DFT results

1. BaHg2Tl2 in No. 136, r²SCAN geometry: LAK + Boltzmann transport with a constant mean free path (remark: the same calculation in r2SCAN missed its lab check; the mean Hall coefficient's sign depends on the scattering that is assumed) ordinary weak-field Hall coefficient at 295 K (negative if electron-like) (field along a) -1.79 ×10⁻¹⁰ m³/C, ordinary weak-field Hall coefficient at 295 K (negative if electron-like) (field along c) 7.88 ×10⁻¹⁰ m³/C, ordinary weak-field Hall coefficient at 295 K (negative if electron-like) (averaged over directions) 1.44 ×10⁻¹⁰ m³/C
2. LuCd2 in No. 191, r²SCAN geometry: PBEsol + Boltzmann transport with a constant mean free path (remark: the same calculation in r2SCAN missed its lab check; the lattice has imaginary phonons at 295 K in one or more functionals; the mean Hall coefficient's sign depends on the scattering that is assumed) ordinary weak-field Hall coefficient at 295 K (negative if electron-like) (field along a) -1.49 ×10⁻¹⁰ m³/C, ordinary weak-field Hall coefficient at 295 K (negative if electron-like) (field along c) 2.81 ×10⁻¹⁰ m³/C, ordinary weak-field Hall coefficient at 295 K (negative if electron-like) (averaged over directions) -0.060 ×10⁻¹⁰ m³/C
3. CsCl-type RhGa, r²SCAN geometry: r²SCAN + Boltzmann transport with a constant relaxation time (remark: this method missed its lab check on Hall coefficients for a constant mean free path; the mean Hall coefficient's sign depends on the scattering that is assumed) ordinary weak-field Hall coefficient at 295 K (negative if electron-like) 0.631 ×10⁻¹⁰ m³/C
4. MoPt2 in Immm, r2SCAN structure, axes a < b < c: HSE06 + Boltzmann transport with a constant mean free path (remark: the same calculation in r2SCAN missed its lab check; the lattice has imaginary phonons at 295 K in one or more functionals; so anisotropic that a polycrystal's value can lie far from the mean) ordinary weak-field Hall coefficient at 295 K (negative if electron-like) (field along a) 1.45 ×10⁻¹⁰ m³/C, ordinary weak-field Hall coefficient at 295 K (negative if electron-like) (field along b) 0.067 ×10⁻¹⁰ m³/C, ordinary weak-field Hall coefficient at 295 K (negative if electron-like) (field along c) 1.30 ×10⁻¹⁰ m³/C, ordinary weak-field Hall coefficient at 295 K (negative if electron-like) (averaged over directions) 0.938 ×10⁻¹⁰ m³/C
5. LuAu2In in Fm-3m, r2SCAN structure: HSE06 + Boltzmann transport with a constant relaxation time (remark: the same calculation in r2SCAN missed its lab check on Hall coefficients for a constant mean free path; the mean Hall coefficient's sign depends on the scattering that is assumed) ordinary weak-field Hall coefficient at 295 K (negative if electron-like) -0.089 ×10⁻¹⁰ m³/C
6. Chevrel-phase YMo6S8 in No. 148, r²SCAN geometry: r²SCAN + Boltzmann transport with a constant relaxation time (remark: this method missed its lab check on Hall coefficients for a constant mean free path; so anisotropic that a polycrystal's value can lie far from the mean) ordinary weak-field Hall coefficient at 295 K (negative if electron-like) (field along a) 13.6 ×10⁻¹⁰ m³/C, ordinary weak-field Hall coefficient at 295 K (negative if electron-like) (field along c) 55.2 ×10⁻¹⁰ m³/C, ordinary weak-field Hall coefficient at 295 K (negative if electron-like) (averaged over directions) 27.5 ×10⁻¹⁰ m³/C
7. B33 TiNi in No. 63, geometry optimized at the r²SCAN level, axis convention a < c < b: r²SCAN + Boltzmann transport with a constant relaxation time (remark: this method missed its lab check on Hall coefficients for a constant mean free path) ordinary weak-field Hall coefficient at 295 K (negative if electron-like) (field along a) -7.11 ×10⁻¹⁰ m³/C, ordinary weak-field Hall coefficient at 295 K (negative if electron-like) (field along b) 2.04 ×10⁻¹⁰ m³/C, ordinary weak-field Hall coefficient at 295 K (negative if electron-like) (field along c) -4.40 ×10⁻¹⁰ m³/C, ordinary weak-field Hall coefficient at 295 K (negative if electron-like) (averaged over directions) -3.15 ×10⁻¹⁰ m³/C
8. L12 Al3Sc in Pm-3m: PBEsol + Boltzmann transport with electron-phonon scattering (remark: the same calculation in r2SCAN missed its lab check on Hall coefficients for a constant mean free path) ordinary weak-field Hall coefficient at 295 K (negative if electron-like) -2.01 ×10⁻¹⁰ m³/C, phonon-limited Hall mobility at 295 K 32 cm²/(V s)
9. ZrTi2Ga4 in No. 139, r²SCAN geometry: PBEsol + Boltzmann transport with a constant relaxation time (remark: the same calculation in r2SCAN missed its lab check on Hall coefficients for a constant mean free path; so anisotropic that a polycrystal's value can lie far from the mean) ordinary weak-field Hall coefficient at 295 K (negative if electron-like) (field along a) 2.80 ×10⁻¹⁰ m³/C, ordinary weak-field Hall coefficient at 295 K (negative if electron-like) (field along c) 3.60 ×10⁻¹⁰ m³/C, ordinary weak-field Hall coefficient at 295 K (negative if electron-like) (averaged over directions) 3.06 ×10⁻¹⁰ m³/C
10. orthorhombic MoGe2, structure optimized with r2SCAN, axes chosen so that c > a > b: PBEsol + Boltzmann transport with a constant mean free path (remark: the same calculation in r2SCAN missed its lab check; a component's sign depends on the scattering that is assumed) ordinary weak-field Hall coefficient at 295 K (negative if electron-like) (field along a) 21.8 ×10⁻¹⁰ m³/C, ordinary weak-field Hall coefficient at 295 K (negative if electron-like) (field along b) -40.8 ×10⁻¹⁰ m³/C, ordinary weak-field Hall coefficient at 295 K (negative if electron-like) (field along c) -0.798 ×10⁻¹⁰ m³/C, ordinary weak-field Hall coefficient at 295 K (negative if electron-like) (averaged over directions) -6.60 ×10⁻¹⁰ m³/C
11. FeB-type YPt in Pnma, r2SCAN structure, axes b < c < a: PBEsol + Boltzmann transport with a constant relaxation time (remark: the same calculation in r2SCAN missed its lab check on Hall coefficients for a constant mean free path; a component's sign depends on the scattering that is assumed) ordinary weak-field Hall coefficient at 295 K (negative if electron-like) (field along a) 1.54 ×10⁻¹⁰ m³/C, ordinary weak-field Hall coefficient at 295 K (negative if electron-like) (field along b) -0.053 ×10⁻¹⁰ m³/C, ordinary weak-field Hall coefficient at 295 K (negative if electron-like) (field along c) 1.57 ×10⁻¹⁰ m³/C, ordinary weak-field Hall coefficient at 295 K (negative if electron-like) (averaged over directions) 1.02 ×10⁻¹⁰ m³/C
12. CaIn in No. 221, r²SCAN geometry: LAK + Boltzmann transport with a constant mean free path (remark: the same calculation in r2SCAN missed its lab check; the lattice has imaginary phonons at 295 K in one or more functionals; the mean Hall coefficient's sign depends on the scattering that is assumed) ordinary weak-field Hall coefficient at 295 K (negative if electron-like) 0.882 ×10⁻¹⁰ m³/C
13. B2 YCd, r²SCAN geometry: LAK + Boltzmann transport with a constant relaxation time (remark: the same calculation in r2SCAN missed its lab check on Hall coefficients for a constant mean free path) ordinary weak-field Hall coefficient at 295 K (negative if electron-like) 1.63 ×10⁻¹⁰ m³/C
14. LaIrIn5 in P4/mmm, r2SCAN structure: r²SCAN+SOC + Boltzmann transport with a constant mean free path (remark: the same calculation in r2SCAN missed its lab check) ordinary weak-field Hall coefficient at 295 K (negative if electron-like) (field along a) 1.59 ×10⁻¹⁰ m³/C, ordinary weak-field Hall coefficient at 295 K (negative if electron-like) (field along c) -5.43 ×10⁻¹⁰ m³/C, ordinary weak-field Hall coefficient at 295 K (negative if electron-like) (averaged over directions) -0.750 ×10⁻¹⁰ m³/C
15. Na2HgPb in No. 63, DFT structure at the r2SCAN level, a axis longest and c shortest: PBEsol + Boltzmann transport with a constant relaxation time (remark: the same calculation in r2SCAN missed its lab check on Hall coefficients for a constant mean free path; a component's sign depends on the scattering that is assumed; so anisotropic that a polycrystal's value can lie far from the mean) ordinary weak-field Hall coefficient at 295 K (negative if electron-like) (field along a) -8.05 ×10⁻¹⁰ m³/C, ordinary weak-field Hall coefficient at 295 K (negative if electron-like) (field along b) 23.9 ×10⁻¹⁰ m³/C, ordinary weak-field Hall coefficient at 295 K (negative if electron-like) (field along c) 14.2 ×10⁻¹⁰ m³/C, ordinary weak-field Hall coefficient at 295 K (negative if electron-like) (averaged over directions) 10.0 ×10⁻¹⁰ m³/C
16. Y5S7 in No. 12, relaxed using the r2SCAN functional, b the shortest axis and a the longest: r²SCAN + Boltzmann transport with a constant relaxation time (remark: this method missed its lab check on Hall coefficients for a constant mean free path; a component's sign depends on the scattering that is assumed; so anisotropic that a polycrystal's value can lie far from the mean) ordinary weak-field Hall coefficient at 295 K (negative if electron-like) (averaged over directions) -11.5 ×10⁻¹⁰ m³/C